Task: estimate the r2SCAN+rVV10 result for the etch step (*O)2SiF2 + H2(g) → (*O)SiHF2 + *OH (H2 breaking the Si-O back bond; once the site has reacted with 1 HF) on amorphous SiO2 with 4.1 OH per nm² (at the Si that starts bonded to F at 1.57, F at 1.58, O at 1.60 and O at 1.61 Å, whose 1.61 Å bond breaks, 1.45 nm² cell) (remark: one patch of a glass that a learned potential made; one site of one small amorphous model; the surface is metastable, as it has a lower form).
Answer: barrier ZPE correction (referenced to the adsorbed initial state) 0.08 eV, ZPE correction to the transition-state energy relative to the separated reactants 0.11 eV, zero-point energy term in the adsorption energy of the pre-reaction complex 0.03 eV and ZPE correction to the reaction energy (separated reactants → product) 0.22 eV

Task: estimate the r2SCAN+rVV10 result for the etch step (*Si)2(*SiH)Si(NH2) + H2O(g) → (*Si)2Si(NH2)(OH) + *SiH2 (H2O breaking the Si-Si dimer bond) on (2×1) Si(100) with one hydrogen atom chemisorbed on each atom of the surface dimers (periodic slab with a lateral area of 1.18 nm²).
Answer: barrier ZPE correction (referenced to the adsorbed initial state) -0.04 eV, ZPE correction to the transition-state energy relative to the separated reactants 0.06 eV, zero-point energy term in the adsorption energy of the pre-reaction complex 0.1 eV and ZPE correction to the reaction energy (separated reactants → product) 0.02 eV